| formula | space group | case | functional | remark | result |
|---|---|---|---|---|---|
| interstitial F in amorphous In-Zn oxide (In:Zn = 1:1) | - | at a site where it rests at charge -1 as a fluoride ion, with F bonded to Zn at 2.07 Å, In at 2.27 Å, Zn at 2.50 Å, Fermi level at the conduction band minimum, against ½F2 | HSE | a learned potential made the glass; not checked against measurements; one site in one model | formation energy (charge -1) -2.81 eV |
| O at the asymmetric 35.4° grain boundary (1 -4 1)/(-11 -4 5) (Σ27) in bcc Mo | - | lowest-energy configuration from the search, coverage 3.17 nm⁻² | LAK + Landauer transport | the same calculation in r2SCAN missed its lab check on pure metals' clean boundaries; the solute changed the boundary's structure | specific resistance added to the clean boundary's 0.146 fΩ m²; specific resistance 1.14 fΩ m²; mean electron reflection probability (incident from the (1 -4 1) grain) 57.7 %; mean electron reflection probability (incident from the (-11 -4 5) grain) 56.9 %; Landauer conductance per area 0.5017 ×10¹⁵ S/m² |
| gas-phase electron-impact dissociative ionization SnFI + e⁻ → F⁺ + SnI + 2e⁻ | - | - | CCSD(T)//ωB97X-D3(BJ) | not checked against measurements | thermochemical threshold energy at 0 K 22.30 eV |
| the gas-phase protolysis Mo(CH2CHCH2)Cp(CO)2 + N2H4 → Mo(CH2CHCH2)(NH2NH)(CO)2 + CpH | - | - | transition-state theory with Eckart tunneling on PW6B95-D3(BJ)//ωB97X-D3(BJ) | the same calculation in ωB97M-V missed its lab check on rates | log10 of the rate constant in cm³ molecule⁻¹ s⁻¹ (100 °C, high-pressure limit) -35.4; log10 of the rate constant in cm³ molecule⁻¹ s⁻¹ (200 °C, high-pressure limit) -31.0; log10 of the rate constant in cm³ molecule⁻¹ s⁻¹ (300 °C, high-pressure limit) -28.2; log10 of the rate constant in cm³ molecule⁻¹ s⁻¹ (400 °C, high-pressure limit) -26.1 |
| gas-phase dissociative electron attachment e⁻ + Zr(allyl)Cl3 → ZrCl3⁻ + allyl | - | - | PBE0-D3(BJ)//ωB97X-D3(BJ) | not checked against measurements; a ground state's spin is unsure | thermochemical threshold energy at 0 K 1.39 eV |
| substitutional C on the Rh site 0.8 Å below the Si-terminated (011) surface of MnP-type RhSi | - | axis convention b < a < c, C relaxes away from the substitutional site | r2SCAN+rVV10 on rescaled rev-vdW-DF2 geometries | the same calculation in rev-vdW-DF2 missed its lab check on pure metals; reference state: a whole plane shifted sideways, so it may depend on the slab's size | segregation energy (from the like site 3.3 Å deep, negative if this site is favored) 0.04 eV |
| bare (0001)-oriented ruthenium surface | - | Ta atom (in C8H24N4Ta; bonded to 4 N, and to 3 Ru of the surface) of the adsorbed product of the step Ta(NMe2)5 → Ta(NMe2)4* + NMe2*, coverage = 0.99/nm2 | r2SCAN+rVV10 | the product may have lower forms | shortest bond length Ta-N 2.08 Å; longest bond length Ta-N 2.11 Å; shortest bond length Ta-Ru (to the surface) 2.65 Å; longest bond length Ta-Ru (to the surface) 2.77 Å; height above the adsorbate-free surface's top heavy atom 2.3 Å |
| 4H-SiC(0001), with one H on each top Si atom, after adsorbing 6.1 H per nm² | - | surface area of 0.98 nm² per cell | r2SCAN+rVV10 | a rebuilt layer, which a real surface needn't reach; from a provisional projection; on the hexagonally stacked one of this polytype's two terraces | mean ICOHP of the intact back bonds to Si before the modification (surface C bonded to 1 H of the added atoms) -7.08 eV; mean ICOHP of the intact back bonds to Si after the modification (surface C bonded to 1 H of the added atoms) -7.29 eV |
| 4-layer WSe$_{2}$ with AbA BcB CaC AbA stacking | - | site order bottom to top, uppercase = anion, symmetric double-gate doping, T$_{el}$ = 300 K, fixed ions | rev-vdW-DF2 with spin-orbit coupling | not checked against measurements; rough if the carriers fill a light pocket | Fermi level minus the valence band maximum with 3×10¹³ holes per cm² -58 meV; Fermi level minus the valence band maximum with 1×10¹³ holes per cm² -10 meV; Fermi level minus the valence band maximum with 0.3×10¹³ holes per cm² 25 meV; Fermi level minus the conduction band minimum with 0.3×10¹³ electrons per cm² -44 meV; Fermi level minus the conduction band minimum with 1×10¹³ electrons per cm² -7 meV; Fermi level minus the conduction band minimum with 3×10¹³ electrons per cm² 38 meV |
| AlMe3 adsorbed on amorphous Si3N4 with 4.3 NH2 and 4.3 NH per nm² | - | coverage 0.86 × 10¹⁴ cm⁻², molecular state | RPBE-D3//r2SCAN+rVV10 | not checked against measurements; one small patch, and a learned potential made the glass; the surface is metastable, as it has a lower form | adsorption energy (against half a free Al2Me6 molecule) -1.09 eV |
| a-TiO$_{2}$ with a surface OH coverage of 4.1 per nm² | - | bis(ethylcyclopentadienyl)ruthenium adsorbed on a full inhibitor layer of (dimethylamino)trimethylsilane (bound by SiMe3(NMe2) + H* → SiC3H9* + C2H7N; 3.4 per nm²), A = 1.46 nm² per cell | HSE06-D3(BJ)//r2SCAN+rVV10 | not checked against measurements; one patch of a glass that a learned potential made | molecular adsorption energy (negative if bound) -0.78 eV |
| single nickel atom on free-standing monolayer 1H-MoS$_{2}$ with O in place of both S atoms of one column | - | at the highest point of the minimum-energy path through the sheet | r2SCAN+rVV10 | - | deformation energy of the sheet 6.11 eV |
| hydroxyl-covered monoclinic HfO$_{2}$($\bar{1}$11) with OH densities of 2.3 nm⁻² (terminal) and 2.3 nm⁻² (bridging) | - | surface O atom (bonded to 2 Hf, and to C of the adsorbate; 0.9 Å below the adsorbate-free surface's top heavy atom) beside intact adsorbed MeCHO, coverage = 0.76/nm2 | HSE06 ΔSCF on r2SCAN+rVV10 geometries | its lab check passed, but had no case like this; a bond of the surface opens | core-level O 1s binding energy (from the vacuum level of the adsorbate-free surface, calibrated to one measured line) 536.37 eV; core-level O 1s binding-energy shift (relative to the substrate's own line) 1.17 eV |
| a Si dangling bond (backed by two N and one O) near the interface of Si2N2O on Si(001) | - | 3.4 Å into the amorphous Si2N2O from interface 2, total charge 0, reaction: Si-H + H′2 → Si-H′ + HH′ | HSE | one path at one site in one model; not checked against measurements | energy of the initial state relative to the neutral passivated site alone and H2 in the gas 0.36 eV; energy of the transition state relative to the neutral passivated site alone and H2 in the gas 2.77 eV; energy of the final state relative to the neutral passivated site alone and H2 in the gas 0.36 eV |
| N on O's site in amorphous In-Ga oxide (In:Ga = 3:1) | - | charge -1, as a nitride ion, with N bonded to Ga at 1.89 Å, In at 2.11 Å, In at 2.12 Å, In at 2.18 Å | r²SCAN | a learned potential made the glass | highest harmonic wavenumber of the defect's atoms, with the host held 662 cm-1; Bader charge of that N -1.54 e |
| gas-phase protonolysis TS for WF$_{6}$ + HCl → WClF$_{5}$ + HF | - | singlet PES | ωB97X-D3(BJ) | - | magnitude of the imaginary frequency 513 cm-1; total Hirshfeld charge on the first reactant's atoms -0.05 e |
| gaseous MoSCl | - | name: chlorosulfidomolybdenum | ωB97M-V//ωB97X-D3(BJ) | - | Mo 4d share of the orbital emptied by vertical ionization 39 %; Mo 5s share of the orbital emptied by vertical ionization 32 %; S 3p share of the orbital emptied by vertical ionization 21 %; share of the orbital emptied by vertical ionization that lies outside the free atoms' occupied shells 5 %; root-mean-square radius of the orbital emptied by vertical ionization 1.7 Å |
| polar orthorhombic (Pca21) HfO2 with Gd on 6.25% of the cation sites and compensating vacancies on 1.56% of the O sites | - | (001) film at +2% biaxial strain, one quasi-random Hf30Gd2O63 cell | r2SCAN+rVV10 | - | effective coordination number of Gd 6.4; mean bond length of Gd 2.308 Å; effective coordination number of Hf 6.5; mean bond length of Hf 2.140 Å; effective coordination number of O 3.3; mean bond length of O 2.145 Å |
| C | Fd-3m | Al on C's site, charge +1, spin 1, about C3v symmetry, nucleus: C with 3 C at 1.49 to 1.50 Å and 1 Al at 1.81 Å, with the most spin, mean of 3 alike | HSE | probably depends on the cell's size | principal ¹³C hyperfine value (smallest in size) -0.15 MHz; principal ¹³C hyperfine value (middle in size) -1.35 MHz; principal ¹³C hyperfine value (largest in size) 45.1 MHz; core-polarization part of the isotropic ¹³C hyperfine coupling -18.2 MHz |
| Ta 3-mer on clean Si(100) reconstructed p(2×2) with buckled dimers | - | - | r2SCAN+rVV10 | this method missed its lab check; reactions weren't searched for, so a lower one may exist | energy of a form that breaks surface bonds, relative to the lowest intact form -0.42 eV |
| gas-phase dissociation GaMe2(OAc) → GaMe2 + OAc | - | - | r2SCAN-D4//ωB97X-D3(BJ) | not checked against measurements | bond dissociation energy at 0 K 4.67 eV |
| reaction SiH$_{3}$N(CH$_{3}$)$_{2}$(g) + SiHCl$_{3}$(g) → CH$_{3}$N(CH$_{3}$)SiH$_{2}$SiCl$_{3}$(g) + H$_{2}$(g) | - | - | transition-state theory with Eckart tunneling on r2SCAN-D4//ωB97X-D3(BJ) | not checked against measurements | log10 of the rate constant in cm³ molecule⁻¹ s⁻¹ (100 °C, high-pressure limit) -41.1; log10 of the rate constant in cm³ molecule⁻¹ s⁻¹ (200 °C, high-pressure limit) -35.7; log10 of the rate constant in cm³ molecule⁻¹ s⁻¹ (300 °C, high-pressure limit) -32.2; log10 of the rate constant in cm³ molecule⁻¹ s⁻¹ (400 °C, high-pressure limit) -29.7 |
| FeB-type titanium monoboride | - | J ∥ [01$\bar{1}$] on (111), single crystal, Fuchs-Sondheimer-type diffuse surfaces with p = 0 | r2SCAN + a Boltzmann size-effect model | not checked against measurements; its bulk resistivity comes from a calculation that missed its lab check | thin-film resistivity at 295 K (5 nm thick) 31.7 μΩ cm; thin-film resistivity at 295 K (10 nm thick) 24.9 μΩ cm; thin-film resistivity at 295 K (20 nm thick) 21.4 μΩ cm |
| capture of a free electron by vapor-phase Mo(CO)(N2) with dissociation to Mo(N2)⁻ + CO | - | - | B2GP-PLYP-D3(BJ)//ωB97X-D3(BJ) | not checked against measurements; a ground state's spin is unsure | thermochemical threshold energy at 0 K 0.69 eV |
| gas-phase NiPr$_{2}$ elimination from AlH$_{2}$(NiPr$_{2}$)⁻ yielding AlH$_{2}$⁻ | - | - | ωB97M-V//ωB97X-D3(BJ) | not checked against measurements; the ion is at best metastable | dissociation energy at 0 K 2.81 eV |
| gaseous ReOBr⁻ | - | doublet, anion of: bromooxorhenium | ωB97X-D3(BJ) | - | Re-O distance 1.691 Å; Re-Br distance 2.484 Å; Br-Re-O angle 171 degrees |
| LaPd$_{2}$Si$_{2}$ | I4/mmm | - | r2SCAN with spin–orbit coupling | not checked against measurements | squared Drude plasma energy (along a) 20.2 eV²; squared Drude plasma energy (along c) 39.8 eV² |
| the first transition state in the aqueous cleavage of the Si-O bond of Si(OSiH3)3-OH (a cluster model of SiO2) by H3PO4 | - | 3 further explicit waters, etchant at 1 mol/L, associative path; at this point: Si-O forms | B3LYP-D4/C-PCM | - | Si-O distance (bond to the leaving group) 1.666 Å; magnitude of the imaginary frequency 91 cm-1; Si-O distance (forming bond) 2.140 Å; angle between the forming bond and the bond to the leaving group 80 degrees |
| W (110), bare | - | reaction [CH3O3S]* + Mo(CO)6 → [CH3O3S]Mo(CO)5* + CO at a full inhibitor layer of methanesulfonic acid (bound by MeSO3H → CH3SO3* + ½ H2; 6.1 per nm²), A = 1.48 nm² per cell | optB88-vdW//r2SCAN+rVV10 | not checked against measurements | transition-state energy (relative to the separated reactants) 0.73 eV; activation barrier (from the adsorbed state) 1.20 eV; reaction energy (from the separated reactants to the adsorbed products) 0.30 eV; reaction energy (from the separated reactants to the separated products) 0.52 eV |
| an isolated pair of neutral Al and Mo atoms | - | lowest electronic state found, classical scattering by the repulsive part of the potential, by centre-of-mass energy | scalar-relativistic CCSD(T) | not checked against measurements; less sure, as one determinant describes the pair poorly | momentum-transfer cross section (at 300 eV) 2.19 Å²; momentum-transfer cross section (at 1000 eV) 1.05 Å²; momentum-transfer cross section (at 3000 eV) 0.501 Å² |
| amorphous InGaZnO4 of low density (5.53 g/cm³) | - | O atom (bonded to 1 In and 3 Zn; 3.17 Å from the defect) at an O vacancy holding one H (charge +1; as H on metal; the missing O was bonded to 1 Ga and 2 Zn; nearest metals Ga at 1.7 Å, Zn at 1.8 Å, Zn at 2.4 Å, Zn at 3.3 Å and Zn at 3.4 Å) | r²SCAN | not checked against measurements; a learned potential made the glass; without the cell's charged background, about 0.2 eV higher per unit of positive charge; with the core hole its sign may differ | initial-state O 1s binding-energy shift (relative to its element's mean in the defect-free film) 0.69 eV; initial-state O 1s binding-energy shift (relative to the same atom without the defect) -0.08 eV |
| interstitial H in amorphous In-Ga-Zn oxide (In:Ga:Zn = 2:1:1) | - | 171-atom sample no. 7 | r2SCAN + transition-state theory | a learned potential made the glass; the activation energy is too high, to judge by measurements | log10 of the defect's diffusivity in cm²/s (charge +1, at 100 °C) -16.3; log10 of the defect's diffusivity in cm²/s (charge +1, at 200 °C) -13.0; log10 of the defect's diffusivity in cm²/s (charge +1, at 300 °C) -10.9; log10 of the defect's diffusivity in cm²/s (charge +1, at 400 °C) -9.4 |